Calculated properties

When P6/mmm TaB2(0001) on R-3 La4Ti3O12(0001) is calculated with r2SCAN+rVV10 (remark: this method failed a lab check: work of separation), the work of separation is 1.81 J/m².
When a WTe2/PdS2 heterobilayer is calculated with r2SCAN+rVV10 with HSE06 band edges, the ΔEc (top layer relative to the bottom layer) is 0.347 eV.